Calculated properties

[r2SCAN] rhombohedral lanthanum aluminate, Rh substituting for Al (remark: this charge state isn't settled): shortest Rh–O separation, defect charge +2 = 1.92 Å, displacement of Rh from the lattice site in charge state +2 = 0.00 Å, shortest Rh–O separation, defect charge +1 = 1.96 Å, displacement of Rh from the lattice site in charge state +1 = 0.00 Å, shortest Rh–O separation, defect charge 0 = 2.01 Å, displacement of Rh from the lattice site in charge state 0 = 0.00 Å
[DD-RSH-CAM] zirconium silicate (ZrSiO4) [I41/amd], Rh substituting for Si: shortest Rh–O separation, defect charge +2 = 1.74 Å, displacement of Rh from the lattice site in charge state +2 = 0.42 Å, shortest Rh–O separation, defect charge +1 = 1.77 Å, displacement of Rh from the lattice site in charge state +1 = 0.00 Å, shortest Rh–O separation, defect charge 0 = 1.83 Å, displacement of Rh from the lattice site in charge state 0 = 0.01 Å